Crystal; Symmetry; System; Theory; Remark; Shortest W-C distance (among the unstrained crystal's neighbours, at the highest stress) [Å]; Longest W-C distance (among the unstrained crystal's neighbours, at the highest stress) [Å]
WC; P-6m2; WC-type structure, under a constant hydrostatic tension of 2 GPa, in tension along [0001], other stresses relaxed, stress and strain counted from the hydrostatic state; r2SCAN; past the first instability in r2SCAN; 2.43; 2.43